When a Zn atom (bonded to 4 O at 1.91 to 2.08 Å) in low-density a-InGaZnO₄ (ρ = 5.24 g/cm³) (melt-quench model no. 1, without defects) is calculated with HSE06 on r2SCAN geometries (remark: such values missed their lab check; a learned potential made the glass), the ⁶⁷Zn quadrupole coupling constant (C_Q) is 25.1 MHz.